First-principles data

## otherwise H-covered Si(110), reaction SiH2Br2(g) → SiH2Br* + Br* (dissociative adsorption) at two bonded surface atoms (bare Si and bare Si), 1.25 nm² cell
transition-state theory on HSE06-D3(BJ)//r2SCAN+rVV10 results
remark: r2SCAN+rVV10 missed its lab check on barriers
log10 of the reaction rate per free site (s⁻¹) from the gas phase at 1 Torr and 600 °C: 4.1
log10 of the reaction rate per free site (s⁻¹) from the gas phase at 1 Torr and 800 °C: 3.6
log10 of the reaction rate per free site (s⁻¹) from the gas phase at 1 Torr and 1000 °C: 3.2